With PBE, we obtain for BePtO3 (Cmcm) (at 4 GPa) a volume of 12 Å³/atom.

With PBE+D3, we obtain for ordered Cd0.5Hg0.5Te (P-4m2, tetragonal) an elastic constant C33 of 64.23 GPa, an elastic constant C44 of 20.21 GPa, a Poisson's ratio (Hill average) of 0.371, a longitudinal speed of sound in a polycrystal of 3.202 km/s, a transverse speed of sound in a polycrystal of 1.449 km/s and an elastic Debye temperature of 149.7 K.

Calculations on ordered Cd0.5Zn0.5O (R3m, rhombohedral) with PET-MAD-S 1.6+D3(BJ) (machine-learned potential) (remark: without LO-TO splitting) yield a highest zone-center phonon frequency of 588 cm-1.

With PBE, we obtain for Li2TaNbO6 (R-3) (-1.5% biaxial strain in the (11-20) plane) a lattice constant c of 13.64 Å, a density of 5.998 g/cm³, a mean distance to the nearest neighbour of 1.976 Å, a shortest distance from Ta to its first shell of neighbours of 1.984 Å, a longest distance from Ta to its first shell of neighbours of 1.997 Å and a strain normal to the (11-20) plane of 0.856 %.

Calculations on Si2GeC (Cm, monoclinic) (at 8 gigapascals) with PBEsol yield a longest distance from Ge to its first shell of neighbours of 2.353 Å and a change in volume of -5.992 %.

Calculations on Co2PtNi9 (P4/mmm) with PET-OMat-S (machine-learned potential) yield an elastic constant C44 of 126.1 GPa, a Poisson's ratio (Hill average) of 0.299, a longitudinal speed of sound in a polycrystal of 5.560 km/s, a transverse speed of sound in a polycrystal of 2.979 km/s and an elastic Debye temperature of 442.1 K.

With GLLB-SC, we obtain for PtHfS4 (P2/m, monoclinic) (+1.6% biaxial strain in (001), no Poisson relaxation) (remark: doubtful: the k-points may have missed a band edge, or a crossing of bands) a mean electron effective mass of 0.46 m_e.

With PBE, we obtain for a 2D sheet of ZrSeTe (both in-plane lattice constants changed by +2%) a mean distance to the nearest neighbour of 2.781 Å, a height between the outermost atoms of 3.293 Å, a shortest distance from Zr to its first shell of neighbours of 2.701 Å and a longest distance from Zr to its first shell of neighbours of 2.941 Å.

With PBEsol, we obtain for CsAu (Pm-3m) a hole mass (harmonic mean over directions) of 0.106 m_e.

With PBEsol, we obtain for InNaPI (R3m, rhombohedral) a volume of 27 Å³/atom.

Calculations on AlNbN2 (P-3m1, trigonal) (+1.2% (0001) biaxial strain) with r²SCAN (remark: doubtful) yield a mean Fermi velocity of 4.534 10⁵ m/s.

Calculations on Ni3IrGe2Si2 (I4mm) (-3% uniaxial strain along [110]) with PBE yield a volume of 13 Å³/atom.

Calculations on Ce2Al2GeSi (Imm2) (+2% uniaxial strain along [001], other dimensions held) with PBE yield a net magnetic moment of 0.3 μB/atom.

With r²SCAN+rVV10, we obtain for ordered W0.25Mo0.75Se2 (Pmm2, orthorhombic) (+0.75% (010) biaxial strain) a computed band gap of 1.0 eV.

With vdW-DF2, we obtain for Si2GeO6 (C2, monoclinic) a mean electron effective mass of 0.57 m_e.

With r²SCAN, we obtain for RhPtAl2 (P4/mmm) (on the lattice of RhNiAl2) a density of states within about 0.2 eV of the Fermi level of 0.490 states/eV per atom and a mean Fermi velocity of 5.150 10⁵ m/s.